First-principles data

When interstitial Cl in a non-crystalline In-Ga-Zn mixed oxide (In:Ga:Zn = 1:1:2 by moles of metal) (where at charge -1 it settles as chloride, Cl forming a 2.37 Å bond to Zn and a 2.68 Å bond to In, Fermi level at the bottom of the conduction band, ½Cl2 as the reference state) is calculated with HSE06 (remark: a learned potential made the glass; not checked against measurements; one site in one model), the ΔEf (charge -1) is -1.51 eV.

When a surface O atom (bonded to Si; accepting an H bond from O; 0.1 Å above the adsorbate-free surface's top heavy atom) beside reacted 1,3-dimethylimidazol-2-ylidene (turned into C5H9N2 (with H from the slab, with no bond to the surface)) on Si(100)-(2×1) with every dimer capped by one OH and one H, the OH groups aligned on one side of the row (surface coverage 0.85 nm⁻²) is calculated with r2SCAN on r2SCAN+rVV10 geometries (remark: other products may be lower), the ground-state QTAIM charge of O is -1.52 e and the Bader charge of O with the core hole (hole charge included) is -0.89 e.